Computed values

Al6SbAs4P (Cm) by DFT (PBEsol) -> density ρ 3.640 g/cm³, ⟨dNN⟩ 2.438 Å, unit-cell parameter a 6.984 Å, unit cell dimension b 12.10 Å, cell length c 6.635 Å, lattice angle β of the conventional cell 90.00 degrees
In3Al3P3SbAs2 (P31m, #157) by DFT (PBE) -> density ρ 4.243 g/cm³, ⟨dNN⟩ 2.526 Å, unit-cell parameter a 7.193 Å, cell length c 6.899 Å, average distance between As and its 4 nearest neighbours 2.564 Å, average distance between Sb and its 4 nearest neighbours 2.722 Å